Simulation summary

At the r2SCAN+rVV10 level, a vacuum-separated HfO2 (010) slab containing 4 cation planes and constructed from the non-centrosymmetric orthorhombic structure (space group Pca2_1) (polar c axis, 2 O replaced with F (2 F per O) on each face of a 26 Å² surface cell) (remark: not checked against measurements; it may have no barrier to the lower form; only metastable) shows a spacing between cation layers 1 and 2 (counted from the face with the higher vacuum level) of 2.308 Å, a spacing between cation layers 2 and 3 (counted from the face with the higher vacuum level) of 2.660 Å and a spacing between cation layers 3 and 4 (counted from the face with the higher vacuum level) of 2.535 Å.
According to RPBE//rev-vdW-DF2, the MoSi2(110) surface step CH3CH2CH3(a) → CH3CH2CH2(a) + H(a) (tetragonal phase, Mo/Si-terminated) (remark: not checked against measurements) has a reaction energy (each species adsorbed separately) of 0.66 eV.
According to r2SCAN, a Ru_i center in Ti2CN (I4_1/amd, tetragonal) (ordered phase of the alloy) has a Bader charge of Ru of 0.10 e, a magnetic moment of Ru of 0.0 μB, a relaxation volume of 24.2 Å³, a shortest Ru-C distance of 1.92 Å, a shortest Ru-N distance of 1.92 Å and a shortest Ru-Ti distance of 2.03 Å.
At the ωB97M-V/SMD//B3LYP-D4 level, the reaction of the F⁻ anion with Si(OH)3–N(CH3)2 (model compound for SiCN) that cleaves the Si–N linkage in water (with 3 extra explicit water molecules and 1 M etchant, via an associative route) (remark: this method missed its lab check) shows an electronic energy of the reactant complex relative to the separated reactants of -70.6 kJ/mol, an electronic energy of the first transition state relative to the separated reactants (Si-F forms) of -38.3 kJ/mol, an electronic energy of the intermediate relative to the separated reactants (adduct) of -72.6 kJ/mol, an electronic energy of the second transition state relative to the separated reactants (Si-N breaks) of -65.1 kJ/mol and an electronic energy of the product complex relative to the separated reactants of -95.8 kJ/mol.
At the optB88-vdW//rev-vdW-DF2 level, the reaction Rh(EtCp)* + H* → Rh* + EtCpH* on Rh(211) (EtCpH: 1-ethylcyclopentadiene) (remark: the same calculation in rev-vdW-DF2 missed its lab check; the saddle is only one stage's, and another may be higher; DFT didn't follow the whole path; the saddle is mainly another motion than the bond's breaking) shows an activation barrier from the separately adsorbed reactants of 1.08 eV.
According to r2SCAN ΔSCF on HSE06 geometries, a Si atom (bonded to 4 Si at 2.35 to 2.36 Å; 3.0 Å from the defect's centre; 6.5 Å into the Si from the interface) at interstitial H (charge +1; 7.6 Å into the Si from the interface) in a stack of SiO2 on Si(110) (remark: atoms' shifts narrowly missed their lab check; one small model of the interface; the frozen core made Si's shifts 12% too large in test molecules) has a core-level Si 2p binding-energy shift (relative to the same atom without the defect) of 0.39 eV.
At the PBE0-D3(BJ) level, the gas-phase reaction NbF5(CO) → NbF5 + CO (remark: not checked against measurements) shows a bond dissociation enthalpy at 298 K of 30.3 kJ/mol and a reaction entropy at 298 K and 1 bar of 137 J/(mol K).
According to transition-state theory on r2SCAN+rVV10, the reaction Ru(C6H6)(chd·H)* + H2 → Ru(chd·H)(H2)* + C6H6 (with further changes of bonds) on methylated amorphous SiO2 (a model of SiOCH), with 2.8 Si-CH3 and 1.4 OH per nm², carrying the product of O-H* + Ru(C6H6)(chd) → O-Ru(C6H6)(chd·H)* (in-plane cell area 1.45 nm², pressure of the gas 10 Pa) (remark: not checked against measurements; a lower path may exist; one patch of a glass that a learned potential made; other bonds change too; the slab may have a lower form) has a log10 of the net rate per site in s⁻¹, ignoring competing reactions (150 °C) of -9.3, a log10 of the net rate per site in s⁻¹, ignoring competing reactions (250 °C) of -6.7, a log10 of the net rate per site in s⁻¹, ignoring competing reactions (350 °C) of -4.9 and a log10 of the net rate per site in s⁻¹, ignoring competing reactions (450 °C) of -3.6.
According to r2SCAN+rVV10, wurtzite-structure GaN with 18.8% cation-site occupancy by silicon and 6.25% charge-compensating metal-site vacancies (cell and ions relaxed to zero stress, single Ga36Si9N48 SQS cell) has a volume per cation site of 21.61 Å³, a c/a ratio of 1.631 and a mean internal parameter u of 0.3770.
At the PBE0-D3(BJ)//ωB97X-D3(BJ) (ωB97X-V for some structures) level, the gas-phase oxidative addition Ru(PhEt) + NH3 → RuH(PhEt)(NH2) (PhEt: ethylbenzene) (remark: the same calculation in ωB97M-V missed its lab check on activation energies) shows an activation enthalpy at 298 K (from separated reactants, triplet path) of 3.4 kJ/mol.
At the r2SCAN level, a Ga atom (bonded to 4 O at 1.84 to 1.91 Å) (the higher in coupling of 2 such) in amorphous oxide with a metal composition of In:Ga:Zn = 1:3:6 (sample 3, generated by quenching, no defect introduced) (remark: such values missed their lab check; a learned potential made the glass) shows a quadrupole coupling C_Q of ⁷¹Ga of 12.1 MHz and a field-gradient asymmetry η of 0.14.
At the LAK on r2SCAN geometries level, a Ga atom (neighbours O at 1.82, 1.83 and 1.84 Å; nearest metal Zn at 2.79 Å; 1.87 Å from the defect) with the most spin in its sphere at an O vacancy (charge +1; the missing O was bonded to 1 In, 2 Ga and 1 Zn; nearest metals Ga at 1.9 Å, Zn at 2.0 Å, In at 2.3 Å, Ga at 2.5 Å and Ga at 3.1 Å) in amorphous oxide with a metal composition of In:Ga:Zn = 1:2:1 (remark: a learned potential made the glass; this form is never the stable one in HSE06) shows a net s spin on the atom (in its PAW sphere) of 0.039 electrons, a net p spin on the atom (in its PAW sphere) of 0.060 electrons and a net d spin on the atom (in its PAW sphere) of 0.016 electrons.